monoclinic LiNiP2O7 (space group C2, monoclinic), (100)-plane biaxial strain: -0.8%; GGA-PBEsol; magnetic moment 0.1 μB per atom
monoclinic Sr3YVO6 (space group C2/c, monoclinic); r²SCAN; magnetic moment 0.2 μB per atom